{"compound": "CF4 adsorbed on bare β-Si3N4(0001)", "system": "coverage 0.67 per nm², reacted: split into CF2 (on N) and 2 × F (on Si), 2 C-F bonds opened", "method": "rev-vdW-DF2//r²SCAN+rVV10", "remark": "not checked against measurements; the surface is metastable, as it has a lower form; other products may be lower", "reactive chemisorption energy, gas-phase reference (negative = exothermic) [eV]": -5.32}